Calculated properties

Calculations on the neutral S self-interstitial ($\mathrm{S_{i}}$) in Ca1 Cu3 S3 (No. 148) (28-atom cell) with DFT (r2SCAN) yield a density of states within about 0.4 eV of the Fermi level of 0.544 states/eV per atom.